Simulation summary

According to PBE, CaPbF4 (R-3m) (remark: doubtful: it includes the strain energy of another functional's geometry) has an enthalpy of formation of -3.1 eV per atom.
At the PBE+U level, LiBiCr2O6 (Cmm2) shows an enthalpy of formation of -1.9 eV per atom.
According to PBE, La2Au4AgGa (R-3m) has an enthalpy of formation of -0.6 eV per atom.
According to PBEsol, Mg2LiSc3In2 (P-4m2) has an enthalpy of formation of -0.3 eV per atom.
At the LDA level, Sn2GeSi5 (P3m1) (remark: doubtful: it includes the strain energy of another functional's geometry) shows an enthalpy of formation of 0.1 eV per atom.
At the MACE-MPA-0 (machine-learned potential) level, Ag2Sb2S3Te3 (Cm) (remark: doubtful: it relaxed to a cell whose proportions differ from the given one's by over 8%) shows an enthalpy of formation of 0.0 eV per atom.
According to PBE, Ni2PI (Cm) has an enthalpy of formation of -0.2 eV per atom.
According to PBE+D3(BJ), ZrSSe (P3m1) has an enthalpy of formation of -1.5 eV per atom.
At the WC level, Sr2OS (R-3m) shows an enthalpy of formation of -2.6 eV per atom.
Measurements on CaTiO3 (Pnma) find a formation enthalpy of -1660.6 kJ/mol (298 K). According to PBE, calcium titanium oxide (Cmcm) has an enthalpy of formation of -3.1 eV per atom.
According to MACE-MPA-0 (machine-learned potential), Cd3HgSTe3 (Ima2) has an enthalpy of formation of -0.4 eV per atom.
According to SevenNet-0 (machine-learned potential), Al2NP (R3m) has an enthalpy of formation of -0.7 eV per atom.